{"formula": "Y2IrSi", "sg": "Amm2, orthorhombic", "xc": "AM05", "remark": "doubtful: it includes the strain energy of another functional's geometry", "energy of formation [eV per atom]": -0.8}
{"formula": "Rb2VCl3F", "sg": "Immm, orthorhombic", "case": "uniaxially strained by +0.8% along [001]", "xc": "hybrid DFT (HSE06)", "remark": "not the ground state", "lattice constant a [Å]": 4.223, "lattice constant b [Å]": 5.097, "lattice constant c [Å]": 16.83, "density [g/cm³]": 3.183, "mean distance to the nearest neighbour [Å]": 2.620, "shortest distance from F to its first shell of neighbours [Å]": 2.111}
{"formula": "Ba2ScAsO6", "sg": "Fm-3m, cubic", "xc": "vdW-DF2", "remark": "doubtful", "hole mass (harmonic mean over directions) [m_e]": 1.302}
{"formula": "LaSe2", "sg": "C2/m, monoclinic", "xc": "hybrid DFT (HSE06)", "density [g/cm³]": 5.557, "mean distance to the nearest neighbour [Å]": 2.808, "lattice constant a [Å]": 8.415, "lattice constant b [Å]": 5.374, "lattice constant c [Å]": 7.952, "β of the conventional cell [°]": 99.33}
{"formula": "LiTe", "sg": "P-1, triclinic", "xc": "hybrid DFT (HSE06)", "calculated band gap [eV]": 0.9}
{"formula": "Au5Cd", "sg": "P-62m, hexagonal", "xc": "DFT (LDA)", "volume [Å³ per atom]": 17}
{"formula": "ordered MgGe0.5Si0.5P2", "sg": "I-4, tetragonal", "xc": "DFT-PBEsol", "remark": "doubtful", "mean electronic relative permittivity": 9.345, "long-wavelength refractive index (mean over directions)": 3.057}
{"formula": "ordered Mg0.25Cd0.75Se0.25Te0.75", "sg": "P3m1, trigonal", "case": "uniaxially strained by -1.5% along [11-20]", "xc": "hybrid DFT (HSE06)", "mean transverse strain [%]": 0.491}
{"formula": "ScMnAsO", "sg": "P4/nmm, tetragonal", "case": "-0.5% biaxial strain parallel to (001)", "xc": "DFT-PBEsol", "remark": "without LO-TO splitting", "top optical phonon [cm⁻¹]": 564}
{"formula": "GaAl2N3", "sg": "P-3m1, trigonal", "xc": "DFT (r2SCAN)", "volume [Å³ per atom]": 9}
{"formula": "ordered Cs0.75K0.25Au", "sg": "Pm-3m, cubic", "case": "at the lattice parameters of Cs3RbAu4", "xc": "hybrid DFT (HSE06)", "mean distance to the nearest neighbour [Å]": 3.697, "mean distance from the K site to its 6 nearest neighbours [Å]": 3.697}
{"formula": "Hf4ON", "sg": "Cmmm", "xc": "DFT-PBEsol", "remark": "without LO-TO splitting", "top optical phonon [cm⁻¹]": 565}